Crystal; Space group; Case; Functional; Remark; Result
silanol-terminated SiO2 (α-cristobalite, (101) face) with 4.9 single ≡Si–OH sites per nm²; -; intact adsorbed Ta(NMe2)5, areal coverage of 0.61 per square nanometer; r²SCAN on r²SCAN+rVV10 geometries; at best metastable, as a reacted form is lower; ΔE_vac (adsorbate-covered minus adsorbate-free surface) -0.39 eV
monoclinic ZrO2; P21/c; F on O's site next to La on Zr's site, charge +1, spin 1/2, on the O site with 3 Zr at a mean 2.09 Å, about C1 symmetry, nucleus: Zr with 7 O at 2.03 to 2.32 Å, 3.95 Å from the atom with the most spin; r²SCAN on HSE06 geometries; "a lower, rearranged state exists; the isotropic part is numerically unsure by about 3 MHz; the isotropic part lacks core polarization; in a test radical the isotropic part was over 25% off the all-electron value"; ⁹¹Zr isotropic hyperfine coupling constant -4.63 MHz
monoclinic hafnium oxide; P21/c; Ba_Hf–F_O, charge-state-specific ground-state geometry; r²SCAN; not checked against measurements; "relaxation volume for q = -3, E_F at the VBM 22.5 Å3; relaxation volume of the defect with charge -3, electron chemical potential at the CBM 19.9 Å3; slope of defect formation energy vs. (001) biaxial tensile strain, charge state -3, Fermi level at VBM -339 meV/%; dE^f/dε under [100] uniaxial tension, charge state -3, E_F = E_V -177 meV/%"
aqueous [Cu(NH2OH)3(H2O)3]²⁺; -; "octahedral, doublet, ligand bound by 1 O on N and 2 amine N, protonated at O on N ×2 and amine N; ligand, in any protonation state: hydroxylamine"; B3LYP-D4/C-PCM with no outer waters; -; maximum harmonic frequency ω_max 3841 1/cm
short-circuited Co/wz-Al0.86Sc0.14N/Co heterostructure with all layers (0001)-oriented; -; thickness: 8 cation planes, alloy ordering: zigzag chains of the minority cation, electrodes: hcp Co strained to the film, model: abrupt, single-domain; r²SCAN+rVV10; "not checked against measurements; an electrode reconstructed"; "out-of-plane zero-field polarization of the structure at the film center, relative to the layered hexagonal phase 123.8 μC/cm²; D-field in the middle of the film 124.3 μC/cm²; out-of-plane strain at the film center relative to bulk with the same in-plane lattice parameters 0.0 %"
alpha-alumina; -; C_Al center, total magnetic moment 2 μB for q = +3 and 1 μB for q = +2; r²SCAN; "one charge would lose its carrier to a band; from an extrapolated curve; such barriers missed their lab check, and real ones can be far lower"; activation barrier for capture of a hole at charge +2, Marcus model 0.38 eV
a-InGaZnO4 (6.9 OH/nm²); -; "band of the Ga-O stretch of O bonded to three Ga and Zn (mixed with the Zn-O stretch of O bonded to three Ga and Zn; one mode per cell) at the reacting site before the step O-GaMe2* + H2O → O-GaMe(OH)* + CH4 (earlier: GaMe3 binds at O-H and loses Me as CH4), A_cell = 1.2 nm²"; r²SCAN+rVV10; "such values missed their lab check in r2SCAN+rVV10; one small patch, and a learned potential made the glass; less sure, as it couples to atoms that were held"; "vibrational frequency in the harmonic approximation 511 1/cm; vibrational wavenumber in the harmonic approximation with hydrogen exchanged for deuterium 489 1/cm"
non-crystalline In-Ga oxide of metal composition In:Ga = 1:2; -; "Ga atom (bonded to 5 O; 3.74 Å from the defect) at an O vacancy (charge 0; the missing O was bonded to 3 In and 1 Ga; nearest metals Ga at 1.8 Å, In at 2.0 Å, In at 2.0 Å, In at 2.8 Å and In at 3.6 Å)"; r²SCAN; "such values missed their lab check; a learned potential made the glass"; "⁷¹Ga QCC (C_Q) 18.8 MHz; EFG tensor asymmetry 0.44"
oxygen-transfer redox reaction MoBr4(g) + N2O(g) → MoOBr4(g) + N2(g); -; -; PBE0-D3(BJ)//ωB97X-D3(BJ); the same calculation in ωB97M-V missed its lab check on transition metals' reaction enthalpies; Δ_rH(298 K) -220.9 kJ mol⁻¹
Al(CH3)2* + CuI* → Al(CH3)2I* + Cu* over the Al/Cu-terminated (101) face of theta-CuAl2; -; -; RPBE//rev-vdW-DF2; -; barrier height from the separately adsorbed reactants 0.31 eV
thermal ALD of CuAl on Al/Cu-terminated η2-CuAl(001) (axes b < c < a) from Cu(dmap)2, then AlH(CH3)2; -; doses: 10 Pa for 2 s then 100 Pa for 10 s, with 5 s purges, dmap: 1-dimethylamino-2-propoxide; a mean-field microkinetic model on r²SCAN+rVV10//rev-vdW-DF2 (worse than guessing on published processes); "this model missed its lab check; growth from the precursor alone may be false; the precursor already loosens a ligand as it lands; the model has no sink for the precursor's carbon, so any that stays limits growth; saturation is unsure, as dense layers rebuild the surface; the cycles deposit an excess of the co-reactant's metal, off the film's composition, with solid Al2O3 favoured; the co-reactant alone keeps depositing its own metal"; "net Al deposition per ALD cycle at 200 °C 300 atoms/nm²; net Cu deposition per ALD cycle at 200 °C 3.4 atoms/nm²"
non-crystalline Ga-Zn oxide of metal composition Ga:Zn = 1:1; -; "Ga atom (bonded to 4 O; 2.52 Å from the defect) at an O vacancy holding two H (charge +2; as one H on metal and a hydroxyl; the missing O was bonded to 2 Ga and 1 Zn; nearest metals Ga at 1.9 Å, Ga at 1.9 Å, Ga at 3.5 Å, Zn at 3.8 Å and Ga at 3.8 Å)"; r²SCAN; "not checked against measurements; a learned potential made the glass; includes a lasting rearrangement of the glass; without the cell's charged background, about 0.2 eV higher per unit of positive charge; with the core hole its sign may differ"; "initial-state ΔBE(Ga 1s) vs. the Ga mean in the defect-free film 0.75 eV; change in the atom's initial-state Ga 1s binding energy on introducing the defect 0.23 eV"
bixbyite indium oxide; -; Au_In center, In site with S6 symmetry, neutral charge state, defect concentration 1 × 10²⁰ cm⁻³; HSE06 (partly with r²SCAN force constants) + T-matrix and Boltzmann transport; the same calculation in r2SCAN missed its lab check; "k_L (T = 200 K) 18.2 W/(m·K); k_L (T = 400 K) 8.53 W/(m·K); k_L (T = 600 K) 5.87 W/(m·K)"
gaseous HfF3Cl; -; name: chlorotrifluorohafnium; binary-encounter-Bethe (BEB) theory on G0W0 levels//ωB97X-D3(BJ); not checked against measurements; "total ionization cross section at an incident electron energy of 15 eV 0.451 Å²; total ionization cross section at an incident electron energy of 20 eV 2.40 Å²; total ionization cross section at an incident electron energy of 30 eV 5.60 Å²; total ionization cross section at an incident electron energy of 50 eV 8.66 Å²; total ionization cross section at an incident electron energy of 70 eV 9.78 Å²; total ionization cross section at an incident electron energy of 100 eV 10.1 Å²"
clean Ru(0001); -; "band of the rock of CH3 bonded to three Ru (the lower in wavenumber of 2 such; one mode per cell) at the reacting site after the step AlMe2(OiPr) → AlMe(OiPr)* + Me*, A_cell = 1.0 nm²"; r²SCAN+rVV10; "such values missed their lab check in r2SCAN+rVV10; the product may have lower forms"; "vibrational frequency in the harmonic approximation 449 1/cm; vibrational wavenumber in the harmonic approximation with hydrogen exchanged for deuterium 333 1/cm"
loss of H⁺ and H2O from [Pt(C3H3O4)(H2O)3]⁺ to give [Pt(C3H2O4)(H2O)2] in water; -; ligand, in any protonation state: malonate; ωB97M-V/C-PCM//B3LYP-D4 with no outer waters and a literature proton hydration energy; "the same calculation in ωB97M-V/SMD missed its lab check; a structure keeps a stray imaginary mode"; −log₁₀ K_a (T = 25 °C) -7.4
HfZrO4 (HZO); Pc; S_O center, O position, neighbour shell 2 Hf + 2 Zr averaging 2.19 Å, spin moment 1 μB at q = +5, 0 μB at q = +4, metastable at q = +5; HSE06; "it has rearranged away from the named sites; one charge is never the lowest (negative U); an unsure charge correction; a lower structure may be missing; such energies were too low in their lab check"; vertical emission energy for recombination of a conduction band electron with the defect in charge state +5 4.33 eV
Si0.5Ge0.5(100)-(2×1), with one Cl on each dimer atom; -; etch step (*Si)2(*SiCl)GeCl + HCl(g) → (*Si)(*SiCl)GeCl2 + *SiH (HCl breaking the Ge-Si back bond), at the Ge that starts bonded to Cl at 2.16, Si at 2.40, Si at 2.41 and Si at 2.46 Å, whose 2.41 Å bond breaks, 1.22 nm² cell; rev-vdW-DF2//r²SCAN+rVV10; "not checked against measurements; one random arrangement of the alloy"; "reactant adsorption energy (negative if bound) -0.15 eV; product energy relative to the separated reactants 0.24 eV"
clean Si(001)-2×1 with the top atomic layer made of P; -; neutral Sb atom on Si's site, lateral cell size 2.36 nm²; r²SCAN+rVV10; "a carrier lies partly on the slab's underside; its k-points omit Γ, so the gap may be too wide"; "energy of the highest occupied slab level, Sb in the second atomic layer, vacuum-referenced -5.24 eV; LUMO of the slab with Sb in the second atomic layer vs. vacuum -4.86 eV"
GeTe (germanium telluride); R3m; polar rhombohedral structure, in biaxial tension in (10-10), equal strains in the plane, free along its normal; HSE06 on r²SCAN geometries; "past the first instability in r2SCAN; on a coarse k-mesh that may miss the band edges"; band gap at the r2SCAN maximum stress 0.23 eV
amorphous In-Ga-Zn-O (In:Ga:Zn = 2:3:1); -; "O atom (bonded to 3 In; 2.73 Å from the defect) at an O vacancy (charge +2; the missing O was bonded to 2 In, 1 Ga and 1 Zn; nearest metals In at 2.3 Å, Zn at 2.3 Å, In at 2.9 Å, Ga at 2.9 Å and Ga at 3.4 Å)"; HSE06 on r²SCAN geometries; "such values missed their lab check; a learned potential made the glass"; ¹⁷O C_Q 5.67 MHz
non-crystalline In-Zn oxide of metal composition In:Zn = 1:3; -; "O atom (bonded to 2 In and 2 Zn; 3.24 Å from the defect) at an O vacancy holding one H (charge -1; as H on metal; the missing O was bonded to 3 In and 1 Zn; nearest metals Zn at 1.8 Å, In at 1.9 Å, Zn at 2.0 Å, In at 2.8 Å and In at 3.7 Å)"; HSE06 on r²SCAN geometries; "such values missed their lab check; a learned potential made the glass; it may ionize in a larger cell; metals trap two of the electrons, and in HSE06 such forms are almost never as stable as charge +1; includes a lasting rearrangement of the glass"; ¹⁷O C_Q 2.17 MHz
interstitial H near the interface of amorphous Al2O3 on bixbyite In2O3(001); -; 2.3 Å into the bixbyite In2O3 from interface 1, bonded to 1 O at charge +1, bonded to 2 In at charge -1; HSE06; "one site in one model; one charge is only metastable; this method missed its lab check; includes rebonding"; "vertical level above valence band of bixbyite In2O3 (charge 0 to +1) 0.29 eV; relaxation energy after the vertical transition from charge 0 to +1 5.11 eV; mass-weighted displacement ΔQ between charge states +1 and 0 5.4 amu^½ Å"
H-terminated Ge(111) (one H per surface Ge atom); -; "etch step (*Ge)2GeF2 + F2(g) → (*Ge)GeF3 + *GeF (F2 breaking the Ge-Ge back bond; once the site has reacted with 1 HF), 1.25 nm² slab model"; r²SCAN+rVV10; "not checked against measurements; a ligand bridges two atoms, which the equation doesn't show; other bonds change too"; product energy relative to the separated reactants -4.78 eV